[SevenNet-0 (machine-learned potential)] MnCrIr6 in #187: formation energy = -0.21 eV/atom
[rVV10] CdAt2 in #166, 2D slab, 4 layers: ionization energy = 5.84 eV
[MACE-MPA-0 (machine-learned potential)] CaSn2Te3(10-10) surface in #164, 7.7 Å film: surface energy = 0.34 J/m2
[r2SCAN] CoPd3 in #139: lattice constant a = 3.825 Å, lattice constant c = 7.767 Å
[PBEsol] In2Al6As3Sb5 in R3m, Te substituting for Sb (site 5 of 5), 1 in 15 (remark: doubtful: it relaxed to a cell whose proportions differ from the given one's by over 8%): substitution energy = 0.25 eV
[rVV10] MoI3 in #59, bromine-for-iodine substitution (site 2 of 4), 1 in 24: net spin moment of the cell = 0.000 μB, largest spin moment on one atom = 1.837 μB
[PBEsol] TaB in #63, niobium-for-tantalum substitution, 7.14% Nb: density of states within about 0.4 eV of the Fermi level = 0.211 states/eV per atom
[vdW-DF] In2Te3(10-11) surface in #167, 6.1 Å film: ionization energy = 5.19 eV